GaAl3Ru4Mn4Nb4 (P-43m) was studied in r²SCAN (remark: doubtful: it includes the strain energy of another functional's geometry), where its excess enthalpy over a mechanical mixture of F-43m NbMnRuGa and F-43m NbMnRuAl equals -1.877 meV/atom.